Computed values

Ba2MnInSe5 (space group Cmc21) was studied in r²SCAN+rVV10, where its electrons per atom (filled shells, In 5p) equals 1.6, its electrons per atom (filled shells, Se 4p) equals 5.0 and its band centre from the Fermi level (filled shells, Se 4p) equals -1.89 eV.

Ta2V3Mn (space group R-3m) was studied in r2SCAN, where its mean interband ε2 from 800 to 2500 nm equals 33.